Computed values

* bare (001) surface of monoclinic HfO₂, F atom (in F5W; bonded to W; one of 2 alike) of reacted WF6 (split into F5OW (with O from the slab, on Hf) and F (on Hf)), surface coverage 0.95 nm⁻²: r²SCAN ΔSCF on r²SCAN+rVV10 geometries (remark: not checked against measurements; the surface is metastable, as it has a lower form; other products may be lower) ΔBE_initial(F 1s) vs. F bonded to W in WF₆(g) 0.17 eV
* unpassivated silicon (100) in the p(2×2) tilted-dimer structure, F atom (bonded to Ta; F-Ta 1.83 Å) of intact adsorbed TaF5, surface coverage 0.85 nm⁻²: r²SCAN ΔSCF on r²SCAN+rVV10 geometries (remark: not checked against measurements; partly dissociated, with a bond stretched by over 18%) initial-state part of the F 1s shift (relative to F bonded to Ta in gaseous TaF5, 1.88 Å from its heavy neighbour) 0.97 eV
* a-Si₃N₄ with 4.3 NH₂/nm² and 4.3 NH/nm², F atom (bonded to Cl; accepting an H bond from N; one of 3 alike) of intact adsorbed ClF3, surface coverage 0.86 nm⁻²: r²SCAN ΔSCF on r²SCAN+rVV10 geometries (remark: not checked against measurements; one small patch, and a learned potential made the glass; the surface is metastable, as it has a lower form; at best metastable, as a reacted form is lower) initial-state part of the F 1s shift (relative to F bonded to Cl in gaseous ClF3, 1.71 Å from its heavy neighbour) -2.07 eV
* SiO₂(101) (α-cristobalite, single SiOH: 4.9 nm⁻²), F atom (in C2H5F4W; bonded to W) of the adsorbed product of the step O-WF5* + BEt3 → O-WEtF4* + BEt2F (earlier: WF6 binds at O-H and loses F as HF), surface coverage 0.61 nm⁻²: r²SCAN ΔSCF on r²SCAN+rVV10 geometries (remark: not checked against measurements; the product may have lower forms) ΔBE_initial(F 1s) vs. F bonded to W in WF₆(g) -0.47 eV